First-principles data

K3HfS3 in C2/m
functional: r2SCAN+rVV10
m* of holes at 3° from the a-axis: 0.40 m₀
hole effective mass at 3° from the c* axis: 1.2 m₀

C9H5Cl2NO in P2/c
functional: r2SCAN+rVV10
b-axis hole effective mass: 3.2 m₀
m* of holes at 6° from the normal to (100): 7.1 m₀

C13H13NO2 in #4
functional: r2SCAN+rVV10
hole effective mass along a: 2.0 m₀
b-axis hole effective mass: 5.1 m₀

YbP5O14 in #15
functional: r2SCAN
mh* (∥ c): 32 m₀

C12H15ClO3 in P-1
functional: r2SCAN+rVV10
hole mass mh at 10 degrees from [101]: 15 m₀
m* of holes at 29° from the a-axis: 27 m₀

HfLa3Cs3S8 in #166
functional: r2SCAN+rVV10
in-plane (ab) hole effective mass: 1.5 m₀
mh* (∥ c): 4.9 m₀

HgK2Rb2As2 in #166
functional: r2SCAN+rVV10
in-plane (ab) hole effective mass: 2.2 m₀
mh* (∥ c): 4.3 m₀

C15H12Cl2O2 in P-1
functional: r2SCAN+rVV10
hole effective mass mh* at 4° from [010]: 1.4 m₀
hole effective mass at 17° from the c* axis: 2.4 m₀
m* of holes at 22° from the normal to (100): 36 m₀

V2ZrBaO8 in #12
functional: r2SCAN
b-axis hole effective mass: 1.4 m₀
hole mass mh at 6 degrees from [10−1]: 3.5 m₀
hole mass mh at 14 degrees from [101]: 11 m₀

C15H10ClN3O5 in #2
functional: r2SCAN+rVV10
m* of holes at 2° from the a-axis: 2.7 m₀
effective mass of holes at 3° to the c-axis: 31 m₀

Sc2LiSbO6 in #146
functional: r2SCAN
in-plane (ab) hole effective mass: 10 m₀
mh* (∥ c): 7.9 m₀

CrMgY2O6 in #2
functional: r2SCAN+U
hole mass mh at 13 degrees from [110]: 4.0 m₀
hole mass mh at 14 degrees from [101]: 5.2 m₀

Al4BaTe7 in #7
functional: r2SCAN+rVV10
m* of holes at 13° from the a-axis: 0.80 m₀
b-axis hole effective mass: 1.9 m₀
hole effective mass at 13° from the c* axis: 3.6 m₀

In2MnIO8 in #65
functional: r2SCAN
mh* (∥ c): 7.1 m₀
b-axis hole effective mass: 7.9 m₀
hole effective mass along a: 21 m₀

ordered NaSe0.5S0.5 in #187
functional: r2SCAN
in-plane (ab) hole effective mass: 2.9 m₀
mh* (∥ c): 1.3 m₀

GaAuSe2 in #121
functional: r2SCAN+rVV10
in-plane (ab) hole effective mass: 0.54 m₀
mh* (∥ c): 1.1 m₀

ZrHSCl in R3m
functional: r2SCAN+rVV10
in-plane (ab) hole effective mass: 0.67 m₀
mh* (∥ c): 6.4 m₀

C6H6AgNO3S in #14
functional: r2SCAN+rVV10
b-axis hole effective mass: 3.0 m₀
hole effective mass at 3° from the c* axis: 7.2 m₀
m* of holes at 3° from the a-axis: 20 m₀

Rb3HTe2O8 in #12
functional: r2SCAN
b-axis hole effective mass: 9.7 m₀
effective mass of holes at 13° to the c-axis: 10 m₀
m* of holes at 13° from the normal to (100): 30 m₀

MnPS4 in #2
functional: r2SCAN+rVV10
hole effective mass at 14° from the c* axis: 1.5 m₀
m* of holes at 21° from the a-axis: 3.8 m₀
hole effective mass mh* at 18° from [010]: 12 m₀

Y2CrSbO7 in Imma
functional: r2SCAN+U
hole effective mass along a: 1.4 m₀
mh* (∥ c): 2.0 m₀
b-axis hole effective mass: 3.4 m₀

GaTeF in #58
functional: r2SCAN+rVV10
mh* (∥ c): 0.72 m₀
b-axis hole effective mass: 0.83 m₀
hole effective mass along a: 1.6 m₀

K3TbY2S6 in C2/m
functional: r2SCAN+rVV10
b-axis hole effective mass: 0.65 m₀
hole effective mass along a: 0.66 m₀
hole effective mass perpendicular to the ab plane: 3.7 m₀

Ba2SrV2O8 in R-3m
functional: r2SCAN
in-plane (ab) hole effective mass: 4.8 m₀
mh* (∥ c): 2.4 m₀

ZrSn3F10 in Cmcm
functional: r2SCAN
mh* (∥ c): 4.0 m₀
hole effective mass along a: 20 m₀

CoLi2F5 in #15
functional: r2SCAN+U
b-axis hole effective mass: 11 m₀
hole effective mass along [101]: 42 m₀

BaZr4(PO4)6 in R-3
functional: r2SCAN
in-plane (ab) hole effective mass: 21 m₀
mh* (∥ c): 16 m₀

Sc6Ca2SrO12 in #147
functional: r2SCAN
in-plane (ab) hole effective mass: 4.8 m₀
mh* (∥ c): 2.7 m₀

ordered Rb2Ge0.5Si0.5S3 in #8
functional: r2SCAN+rVV10
b-axis hole effective mass: 3.9 m₀
hole effective mass at 20° from the c* axis: 5.4 m₀
hole mass mh at 2 degrees from [10−1]: 6.1 m₀

V3OF11 in #4
functional: r2SCAN+U+rVV10
hole effective mass along a: 4.2 m₀

FeSb(PO4)2 in P21/m
functional: r2SCAN+U+rVV10
b-axis hole effective mass: 0.86 m₀
hole effective mass along a: 2.4 m₀

Y2Ce5O13 in #160
functional: r2SCAN
in-plane (ab) hole effective mass: 4.8 m₀